Calculated properties

ABC-type HfBr₄/SiH₄/H₂ thermal ALD process for HfSi on Si-terminated HfSi(210) (axes b < c < a), doses: 10 Pa for 2 s then 100 Pa for 10 s then 100 Pa for 10 s, with 5 s purges
functional: a mean-field microkinetic model on r²SCAN+rVV10//rev-vdW-DF2 (worse than guessing on published processes)
remark: this model missed its lab check; no growth of HfSi; that may be false, as this functional puts deposition too far uphill
net Hf GPC at 100 °C: 0.00 atoms/nm²
net Si GPC at 100 °C: 0.00 atoms/nm²
net Hf GPC at 200 °C: 0.00 atoms/nm²
net Si GPC at 200 °C: 0.00 atoms/nm²
net Hf GPC at 300 °C: 0.00 atoms/nm²
net Si GPC at 300 °C: 0.00 atoms/nm²